Simulation summary

vacuum-separated ZrO₂ (101) slab containing 8 cation planes and constructed from the non-centrosymmetric orthorhombic structure (space group Pca2_1), polar axis [001], 1 added O (peroxo) per side per 37 Å² cell by HSE06 on r²SCAN+rVV10 geometries (remark: not checked against measurements; it may have no barrier to the lower form; only metastable) -> electron potential energy in vacuum outside the positive polar surface minus that outside the negative one -3.09 eV
unsupported w-AlN(0001) film (P6_3mc, 6 cation layers), 2×2 cell, with 1 × (Cl⁻ added on the positive face and H⁺ added on the negative face) per 33 Å² cell, faces named by its polarization as cut by PBEsol on r²SCAN+rVV10 geometries (remark: not checked against measurements; the film left that phase as it relaxed, and what it became depends on the search; sensitive to the arrangement of H) -> electron potential energy in vacuum outside the positive polar surface minus that outside the negative one 3.80 eV
vacuum-separated Hf₀.₅Zr₀.₅O₂ (001) slab containing 6 cation planes and constructed from the non-centrosymmetric orthorhombic structure (space group Pca2_1), polar axis c, Hf and Zr in alternate planes, with 1 × (3 O replaced by 2 N) on each face per 26 Å² cell, faces named by its polarization as cut by PBEsol on r²SCAN+rVV10 geometries (remark: not checked against measurements; the film left that phase as it relaxed, and what it became depends on the search) -> electron potential energy in vacuum outside the positive polar surface minus that outside the negative one 1.38 eV